Computed values

| formula | functional | remark | result |
|---|---|---|---|
| junction between InAs and Hg₀.₃₁₂₅Zn₀.₆₈₇₅Se₀.₇₅Te₀.₂₅ (substrate: Cd₀.₀₆₂₅Mg₀.₉₃₇₅Se(110)) | HSE06 with spin–orbit coupling | this method failed a lab check: barrier for electrons | E_c(Hg₀.₃₁₂₅Zn₀.₆₈₇₅Se₀.₇₅Te₀.₂₅) - E_c(InAs) 0.187 eV |
| junction between Al₀.₇₅Ga₀.₂₅As₀.₉₃₇₅P₀.₀₆₂₅ and Al₀.₀₆₂₅In₀.₉₃₇₅P (substrate: In₀.₂₅Ga₀.₇₅As(110)) | HSE06 with spin–orbit coupling | - | E_c(Al0.0625In0.9375P) - E_c(Al0.75Ga0.25As0.9375P0.0625) -0.346 eV; E_v(Al0.75Ga0.25As0.9375P0.0625) - E_v(Al0.0625In0.9375P) 0.021 eV; calculated bandgap of Al₀.₇₅Ga₀.₂₅As₀.₉₃₇₅P₀.₀₆₂₅ 1.893 eV; calculated bandgap of Al0.0625In0.9375P 1.568 eV |
| junction between GaSb and In₀.₅₆₂₅Ga₀.₄₃₇₅As₀.₅₆₂₅Sb₀.₄₃₇₅ (substrate: GaSb(110)) | HSE06 with spin–orbit coupling | - | E_c(In₀.₅₆₂₅Ga₀.₄₃₇₅As₀.₅₆₂₅Sb₀.₄₃₇₅) - E_c(GaSb) -0.632 eV; E_v(GaSb) - E_v(In₀.₅₆₂₅Ga₀.₄₃₇₅As₀.₅₆₂₅Sb₀.₄₃₇₅) 0.262 eV; calculated bandgap of GaSb 0.593 eV; calculated bandgap of In₀.₅₆₂₅Ga₀.₄₃₇₅As₀.₅₆₂₅Sb₀.₄₃₇₅ 0.223 eV |
| junction between In₀.₁₈₇₅Ga₀.₈₁₂₅As₀.₅₆₂₅P₀.₄₃₇₅ and GaAs (substrate: GaAs(001)) | HSE06 with spin–orbit coupling | - | E_c(GaAs) - E_c(In₀.₁₈₇₅Ga₀.₈₁₂₅As₀.₅₆₂₅P₀.₄₃₇₅) -0.059 eV; E_v(In₀.₁₈₇₅Ga₀.₈₁₂₅As₀.₅₆₂₅P₀.₄₃₇₅) - E_v(GaAs) -0.159 eV; calculated bandgap of In₀.₁₈₇₅Ga₀.₈₁₂₅As₀.₅₆₂₅P₀.₄₃₇₅ 1.522 eV; calculated bandgap of GaAs 1.304 eV |
| junction between AlAs and Al₀.₃₇₅Ga₀.₆₂₅As₀.₆₈₇₅Sb₀.₃₁₂₅ (substrate: In₀.₅₆₂₅Al₀.₄₃₇₅P(001)) | HSE06 with spin–orbit coupling | - | E_c(Al₀.₃₇₅Ga₀.₆₂₅As₀.₆₈₇₅Sb₀.₃₁₂₅) - E_c(AlAs) 0.251 eV; E_v(AlAs) - E_v(Al₀.₃₇₅Ga₀.₆₂₅As₀.₆₈₇₅Sb₀.₃₁₂₅) -0.822 eV; calculated bandgap of AlAs 1.939 eV; calculated bandgap of Al₀.₃₇₅Ga₀.₆₂₅As₀.₆₈₇₅Sb₀.₃₁₂₅ 1.367 eV |
| junction between PbHfO₃ and Ca₀.₅Pb₀.₅Zr₀.₇₅Hf₀.₂₅O₃ (substrate: PrScO₃(001)) | a dielectric-dependent hybrid with spin–orbit coupling | this method failed a lab check: barrier for electrons | E_c(Ca₀.₅Pb₀.₅Zr₀.₇₅Hf₀.₂₅O₃) - E_c(PbHfO₃) 1.222 eV |
| junction between AlSb₀.₄₃₇₅As₀.₅₆₂₅ and CdS (substrate: InP(110)) | HSE06 with spin–orbit coupling | this method failed a lab check: barrier for electrons | E_c(CdS) - E_c(AlSb0.4375As0.5625) -0.988 eV |
| In0.5625Al0.4375P0.625Sb0.375/InP on InP(001) | HSE06 with spin–orbit coupling | - | E_c(InP) - E_c(In₀.₅₆₂₅Al₀.₄₃₇₅P₀.₆₂₅Sb₀.₃₇₅) -0.533 eV; E_v(In₀.₅₆₂₅Al₀.₄₃₇₅P₀.₆₂₅Sb₀.₃₇₅) - E_v(InP) 0.533 eV; calculated bandgap of In₀.₅₆₂₅Al₀.₄₃₇₅P₀.₆₂₅Sb₀.₃₇₅ 1.384 eV; calculated bandgap of InP 1.384 eV |
| junction between K₀.₅Na₀.₅Ta₀.₂₅Nb₀.₇₅O₃ and NaTaO₃ (substrate: KNbO₃(001)) | a dielectric-dependent hybrid with spin–orbit coupling | this method failed a lab check: barrier for electrons | E_c(NaTaO₃) - E_c(K₀.₅Na₀.₅Ta₀.₂₅Nb₀.₇₅O₃) 0.779 eV |
| junction between In₀.₃₁₂₅Ga₀.₆₈₇₅As₀.₃₇₅P₀.₆₂₅ and GaP₀.₁₈₇₅As₀.₈₁₂₅ (substrate: GaAs(110)) | HSE06 with spin–orbit coupling | - | E_c(GaP0.1875As0.8125) - E_c(In0.3125Ga0.6875As0.375P0.625) 0.006 eV; E_v(In0.3125Ga0.6875As0.375P0.625) - E_v(GaP0.1875As0.8125) -0.177 eV; calculated bandgap of In₀.₃₁₂₅Ga₀.₆₈₇₅As₀.₃₇₅P₀.₆₂₅ 1.603 eV; calculated bandgap of GaP0.1875As0.8125 1.433 eV |
| junction between β-Al₀.₇₅In₀.₅Ga₀.₇₅O₃ and β-Ga₁.₇₅Al₀.₂₅O₃ (substrate: β-Ga₂O₃(001)) | a dielectric-dependent hybrid with spin–orbit coupling | - | E_c(β-Ga1.75Al0.25O3) - E_c(β-Al0.75In0.5Ga0.75O3) 0.125 eV; calculated bandgap of β-Al₀.₇₅In₀.₅Ga₀.₇₅O₃ 4.990 eV; calculated bandgap of β-Ga1.75Al0.25O3 5.231 eV |
| junction between CdTe and Hg₀.₁₂₅Cd₀.₈₇₅Se₀.₀₆₂₅Te₀.₉₃₇₅ (substrate: CdTe(110)) | HSE06 with spin–orbit coupling | - | E_c(Hg₀.₁₂₅Cd₀.₈₇₅Se₀.₀₆₂₅Te₀.₉₃₇₅) - E_c(CdTe) -0.271 eV; E_v(CdTe) - E_v(Hg₀.₁₂₅Cd₀.₈₇₅Se₀.₀₆₂₅Te₀.₉₃₇₅) -0.053 eV; calculated bandgap of CdTe 1.266 eV; calculated bandgap of Hg₀.₁₂₅Cd₀.₈₇₅Se₀.₀₆₂₅Te₀.₉₃₇₅ 0.943 eV |